With r2SCAN+U+rVV10, we obtain for TiICl₂ in P1̄, no. 2 a ⟨μ_spin(Ti)⟩ including induced moments of 1 μB.
With r2SCAN, we obtain for NiTiAs in P6̄2m, no. 189 a ⟨μ_spin(Ti)⟩ including induced moments of 0.72 μB.
With r2SCAN, we obtain for SnTiSc₂N in P4/mmm, no. 123 (remark: With all its spins parallel, the crystal lies 6.4 meV per spin above this order in r2SCAN, which is far less than in the model. So its spins don't follow the model, and none of these values can be relied on) a ⟨μ_spin(Ti)⟩ including induced moments of 1.34 μB.
Calculations on VGa₂Cl₈ in C2/c, no. 15 with r2SCAN+U+rVV10 yield a ⟨μ_spin(V)⟩ including induced moments of 3 μB.
With r2SCAN+rVV10, we obtain for Cu(SCN)₂ (copper(II) thiocyanate) in P1̄, no. 2 a ⟨μ_spin(Cu)⟩ including induced moments of 1 μB.
Calculations on RhRb₄O₄ in I4/m, no. 87 with r2SCAN yield a ⟨μ_spin(Rh)⟩ including induced moments of 3 μB.
With r2SCAN, we obtain for Cu₂CaSr₂O₄Cl₂ in I4/mmm, no. 139 a ⟨μ_spin(Cu)⟩ including induced moments of 0.59 μB.
Calculations on RbGdN₄H₈ in C2/c, no. 15 with r2SCAN yield a ⟨μ_spin(Gd)⟩ including induced moments of 7 μB.
Calculations on pyroxene MnCaGe₂O₆ with r2SCAN+U yield a ⟨μ_spin(Mn)⟩ including induced moments of 5 μB.
Calculations on V₂ZnO₄ in I4₁/a, no. 88 with r2SCAN yield a ⟨μ_spin(V)⟩ including induced moments of 1.89 μB.
Calculations on BiNb₃Ti₄ in P4/mmm, no. 123 with r2SCAN (remark: With all its spins parallel, the crystal lies 31 meV per spin above this order in r2SCAN, which is far less than in the model. So its spins don't follow the model, and none of these values can be relied on) yield a ⟨μ_spin(Ti)⟩ including induced moments of 1.2 μB.
Calculations on CrBiTeO₆ in P3̄1c, no. 163 with r2SCAN+U yield a ⟨μ_spin(Cr)⟩ including induced moments of 3 μB.